First-principles data

- isolated Pb adatom on Os(0001): r²SCAN+rVV10 (remark: this method missed its lab check on barriers) adatom migration barrier for hopping in the most favorable direction 0.077 eV
- the gas-phase dissociation Fe(cod) → Fe + cod, cod: 1,5-cyclooctadiene: ωB97M-V//ωB97X-D3(BJ) (remark: not checked against measurements; spin-contaminated) BDE at 0 K 0.65 eV